Computed values

a free-standing (100) film of 6 cation layers cut from brookite (Pbca) TiO2, indexed on a 9.2 × 5.4 × 5.1 Å cell, with 3 HF taken up on each face per 28 Å² cell by one-shot HSE06 on r2SCAN+rVV10 orbitals and geometries (remark: not checked against measurements; some molecules are loosely bound and turn easily; sensitive to the arrangement of H; one-shot gaps come out too wide in this compound; the k-mesh can miss a band edge) -> electron affinity (from the bulk band edge, mean of both faces) 4.44 eV
gaseous RhO(OH), name: hydroxooxorhodium by ωB97M-V//ωB97X-D3(BJ) -> change in the cation's energy on relaxing from the neutral's geometry -0.14 eV, change in the anion's energy on relaxing from the neutral's geometry -0.37 eV
free-standing 2H-MoS2 monolayer with an Fe interstitial inside the layer by HSE06 (remark: the same atoms are lower as another defect; may be a broken-symmetry spin state; such sites, shapes and spins missed their lab check) -> net spin moment (charge 0) 0.0 μB
HBr adsorbed on β-Si3N4(0001) with 6.0 NH2 and 6.0 NH per nm², coverage 0.67 per nm², intact by rev-vdW-DF2//r2SCAN+rVV10 (remark: not checked against measurements; at best metastable, as a reacted form is lower in r2SCAN+rVV10) -> adsorption energy (negative if bound) -0.17 eV
bare copper(111), inhibitor layer of acetic acid (bound by AcOH → C2H3O2* + ½ H2), in-plane cell area 1.48 nm² by optB88-vdW//r2SCAN+rVV10 (remark: r2SCAN+rVV10 missed its lab check on layers' densities and losses) -> reaction energy per added molecule (from 0 to 0.7 per nm²) -0.62 eV, reaction energy per added molecule (from 0.7 to 1.3 per nm²) -0.73 eV, reaction energy per added molecule (from 1.3 to 2 per nm²) -0.78 eV, reaction energy per added molecule (from 2 to 2.7 per nm²) -0.68 eV, reaction energy per added molecule (from 2.7 to 4 per nm²) -0.79 eV, reaction energy per added molecule (from 4 to 4.7 per nm²) -0.70 eV
clean Si(100)-p(2×2) with buckled dimers, C atom (in C4H13N2Si; bonded to 3 H and N; C-N 1.49 Å; one of 3 alike) of reacted SiH(NMe2)3 (split into C4H13N2Si (on Si) and C2H6N (on Si)), coverage = 0.85/nm2 by HSE06 ΔSCF on r2SCAN+rVV10 geometries (remark: not checked against measurements; other products may be lower) -> core-level C 1s binding-energy shift (relative to C bonded to 3 H and N in gaseous SiH(NMe2)3) 0.34 eV
gaseous NbCl4(NCO)⁺, doublet, cation of: tetrachloro(isocyanato)niobium by ωB97X-D3(BJ) -> shortest Nb-Cl distance (center to ligand) 2.215 Å, longest Nb-Cl distance (center to ligand) 2.409 Å, Nb-N distance 1.855 Å, smallest Cl-Nb-Cl angle 63 degrees, largest Cl-Nb-Cl angle 142 degrees, smallest Cl-Nb-N angle 105 degrees
monoclinic zirconia, Ga-for-Zr substitution (GaZr), -1 charge state, 1 × 10²⁰ defects per cm³, excluding scattering by free carriers, isotropic average by HSE06 (partly with r2SCAN force constants) + T-matrix and Boltzmann transport (remark: the same calculation in r2SCAN missed its lab check on dopants that give free carriers; the host's anharmonic force constants fit less well than usual) -> lattice thermal conductivity at 300 K (with only the defect's mass change) 11.0 W/(m K)
zinc- and titanium-codoped wurtzite Al0.67Sc0.33N, with 8.33% and 8.33% of cation sites occupied, respectively, zero pressure, one Al24Sc16Ti4Zn4N48 SQS, single-domain state by HSE06 (remark: not checked against measurements) -> piezoelectric constant e31 -0.66 C/m², piezoelectric constant e15 -0.18 C/m², piezoelectric constant e31,f of a clamped film -3.03 C/m²
gaseous Ru(C6H6)(cod), name: (benzene)(1,5-cyclooctadiene)ruthenium by ωB97M-V//ωB97X-D3(BJ) -> change in the cation's energy on relaxing from the neutral's geometry -0.71 eV
clean GaN(10-10), reaction GaCH3(g) → GaCH3* (adsorption of a growth species), 1.32 nm² cell by HSE06-D3(BJ)//r2SCAN+rVV10 (remark: not checked against measurements) -> adsorption energy (negative if bound) -2.63 eV
Ca4Rh3H12 in Im-3m, r2SCAN-optimized geometry by r2SCAN + Boltzmann transport with a constant relaxation time (remark: this method missed its lab check on Hall coefficients for a constant mean free path; the mean Hall coefficient's sign depends on the scattering that is assumed) -> ordinary weak-field Hall coefficient at 295 K (negative if electron-like) 0.404 ×10⁻¹⁰ m³/C
SiO2 (amorphous, dried, strained and exposed Si, free OH: 1.4/nm²), N atom (bonded to 2 C, and to Si of the surface) of intact adsorbed imidazole, coverage = 0.69/nm2 by HSE06 ΔSCF on r2SCAN+rVV10 geometries (remark: not checked against measurements; one small patch, and a learned potential made the glass; the surface is metastable, as it has a lower form) -> core-level N 1s binding-energy shift (relative to N bonded to 2 C in gaseous imidazole) 2.72 eV
metal-to-metal interface of bcc W(110) with an interfacial N dose of 12.3 × 10¹⁴ at/cm², listed in order from bottom to top, close-packed rows aligned in plane by PBEsol (remark: the same calculation in r2SCAN missed its lab check; an idealized interface) -> work of separation (at the weakest cut) 3.65 J/m²
4H-silicon carbide, B-for-Si substitution paired with an interstitial H atom (B_Si–H_i), 4H polytype, charge -1, spin 1/2, on the hexagonal site of Si, about C3v symmetry, nucleus: B with 3 C at 1.66 to 1.67 Å and 1 H at 1.71 Å, part of the defect and with the most spin by HSE06 (remark: in a test radical the isotropic part was over 25% off the all-electron value) -> isotropic ¹¹B hyperfine coupling a 51.0 MHz, axial ¹¹B hyperfine coupling b (A∥ = a + 2b) 24.2 MHz
F interstitial in amorphous In-Ga-O (In:Ga = 3:1), fluoride site at q = -1, F–In bond lengths 2.05 and 2.18 Å, Fermi level at the CBM, referenced to ½F2 by r2SCAN (remark: a learned potential made the glass; not checked against measurements; one site in one model) -> formation energy (charge -1) -2.71 eV
low-density amorphous InGaZnO4 (5.24 g/cm³), In atom (bonded to 6 O; 3.39 Å from the defect) at interstitial H (charge +1; as a hydroxyl; nearest metals Ga at 2.4 Å, Zn at 2.4 Å, In at 3.1 Å, Ga at 3.3 Å and Ga at 3.3 Å) by r2SCAN (remark: not checked against measurements; a learned potential made the glass; without the cell's charged background, about 0.2 eV higher per unit of positive charge; with the core hole its sign may differ) -> initial-state In 1s binding-energy shift (relative to its element's mean in the defect-free film) 0.45 eV, initial-state In 1s binding-energy shift (relative to the same atom without the defect) 0.19 eV
wz-AlN with a cation-site Er concentration of 41.7%, fully relaxed, single Al28Er20N48 SQS by r2SCAN (remark: not checked against measurements) -> lattice constant a 3.400 Å, lattice constant c 5.209 Å
wurtzite LiI, 180° domain wall, (21-30) wall plane, IDB* with kinks 2.5 u.c. apart, migration step = shift of the existing kinks by r2SCAN+rVV10 (remark: not checked against measurements) -> wall energy 32 mJ/m², barrier for the whole wall to move one step 21.2 mJ/m², field that removes the barrier for the whole wall to move at 0 K 12 MV/cm, change in polarization across the wall 44.7 μC/cm²
O adatom on free-standing monolayer BiOCl by r2SCAN+rVV10 (remark: the same atoms are lower as another defect; not checked against measurements) -> binding energy of the free neutral atom to the sheet (positive if bound) 0.45 eV
bare C54-phase TiSi2(001), reaction MoCl5 → MoCl4* + Cl* at a full inhibitor layer of acetic acid (bound by AcOH → C2H3O2* + H*; 3.2 per nm²), in-plane cell area 1.57 nm² by r2SCAN+rVV10 (remark: not checked against measurements; an unconfirmed saddle; the slab has a lower form) -> transition-state energy (relative to the separated reactants) -1.57 eV, activation barrier (from the adsorbed state) 0.24 eV, shift of the transition-state energy by the inhibitor (inhibited less uninhibited surface, each at its best site) 5.68 eV
gas-phase dissociative ionization e⁻ + CuCp(OH) → CuCp⁺ + OH + 2 e⁻ by r2SCAN-D4//ωB97X-D3(BJ) (remark: not checked against measurements) -> thermochemical threshold energy at 0 K 10.76 eV
Ru in P63/mmc, randomly placed interstitial B atoms, 6.2 per 100 lattice sites, atoms at rest, averaged over directions by LDA + Kubo-Greenwood on PBEsol geometries (remark: not checked against measurements) -> residual resistivity 17.8 μΩ cm, residual resistivity per defect concentration 2.8 μΩ cm per % of sites
reaction Rh(hfac)(CO)2(g) + 3 HCOOH(g) → Rh(s) + 10 CO(g) + 1/2 H2(g) + 6 HF(g), hfac: hexafluoroacetylacetonate by r2SCAN+rVV10//rev-vdW-DF2 (remark: this method missed its lab check, putting depositions too far uphill) -> electronic reaction energy 8.53 eV, reaction free energy with each gas at 1 bar (200 °C) -1.48 eV, reaction free energy with each gas at 1 bar (300 °C) -3.36 eV, reaction free energy with each gas at 1 bar (400 °C) -5.23 eV
CH3CH(CH2)CH3(ads) → CH3C(CH2)CH3(ads) + H(ads) on RhAl(110) with mixed Al/Rh termination by rev-vdW-DF2 (remark: this method missed its lab check) -> activation barrier from the adsorbed reactant 0.45 eV
a-In-Zn-O (cation ratio In:Zn = 1:2), O atom (bonded to 4 Zn at 1.96 to 2.24 Å), quenched structure 2, no defects by HSE06 on r2SCAN geometries (remark: such values missed their lab check; a learned potential made the glass) -> quadrupole coupling C_Q of ¹⁷O -3.03 MHz
NiCl2/SiH3CH3 thermal ALD of NiSi (NiCl2 dosed first) on Ni/Si-terminated NiSi(111), doses: 10 Pa for 2 s then 100 Pa for 10 s, with 5 s purges by a mean-field microkinetic model on RPBE//rev-vdW-DF2 (worse than guessing on published processes) (remark: this model missed its lab check; growth from the precursor alone may be false; saturation is unsure, as dense layers rebuild the surface; self-limited growth, off the film's composition, with solid C favoured) -> net Ni growth per cycle (400 °C) 1.8 atoms/nm², net Si growth per cycle (400 °C) 0.74 atoms/nm²
elementary step Al(C2H5)3* → Al(C2H5)2* + C2H5* over the Al/Ni termination of NiAl(110) after deposition of 12.8 Al atoms per nm², slab cell with a surface area of 0.94 nm² by harmonic transition-state theory on r2SCAN+rVV10//rev-vdW-DF2 (remark: the same calculation in rev-vdW-DF2 missed its lab check on clean surfaces' barriers; an adsorbed state may be short-lived; no saddle, as the path falls straight to the products; may be too fast, as any rise to the separated fragments isn't counted) -> log10 of the forward rate constant in s⁻¹ (200 °C) 12.2, log10 of the forward rate constant in s⁻¹ (300 °C) 12.2, log10 of the forward rate constant in s⁻¹ (400 °C) 12.2
bare TiN(100), reaction SiMe2(NMe2)2 → SiMe2(NMe2)* + NMe2* (dissociative adsorption), 1.16 nm² cell by rev-vdW-DF2//r2SCAN+rVV10 (remark: r2SCAN+rVV10 missed its lab check on barriers; crowded by its periodic images; its electronic state is in doubt) -> activation barrier (from the adsorbed state) 0.45 eV, overall barrier (largest rise from any state to a later one) 0.45 eV
gas-phase reaction Al(EtCp)Cl2 → AlHCl2 + cyclo[C(CHCH3)CHCHCHCH] by PBE0-D3(BJ) (remark: a bond opens before this saddle, over an unknown barrier) -> magnitude of the transition state's imaginary frequency 453 cm-1, C-H distance in the transition state (breaking bond) 1.904 Å, Al-C distance in the transition state (breaking bond) 2.256 Å, Al-H distance in the transition state (forming bond) 1.645 Å
C monomer on bare MgO(100) by transition-state theory on rev-vdW-DF2 with r2SCAN+rVV10's prefactor (remark: the same calculation in r2SCAN+rVV10 missed its lab check on barriers; assumes that the spin changes freely along the path) -> rate per path of hopping in the easiest direction (25 °C) 8.3e-08 s⁻¹, rate per path of hopping in the easiest direction (100 °C) 0.00069 s⁻¹, rate per path of hopping in the easiest direction (250 °C) 20 s⁻¹, rate per path of hopping in the easiest direction (400 °C) 6000 s⁻¹
interstitial B at the metastable form of the coincidence interface of Al-terminated θ-CuAl2(001) with N-terminated WC-type TaN(0001), lowest-energy interstitial site, 1 solute per 1.08 nm², 3:15 surface-cell coincidence, twist 15°, TaN strain 0.1% and -3.7% by r2SCAN (remark: not checked against measurements; an idealized interface, with no sites tried inside the TaN; the clean interface may be only metastable; a lower structure may exist) -> segregation energy from an interstitial site in bulk CuAl2 (negative if bound) -0.43 eV